Simulation summary

With r²SCAN, we obtain for intermetallic TiAl (space group P4/mmm) (CuAu-type (L1₀), [101] tension under uniaxial stress) a Young's modulus (at small strain) of 217 GPa. Calculations on CSi (space group F-43m) ([210] tensile deformation with full transverse and shear relaxation) with r²SCAN yield a Young's modulus (at small strain) of 429 GPa.